## CGa2Th [R-3m]
vdW-DF-cx results
calculated energy band gap: 0.00 eV

## C3Mo2SiZr2 [P6_3mc], -0.75% axial strain in the [1-100] direction
GGA-PBEsol results
calculated energy band gap: 0.00 eV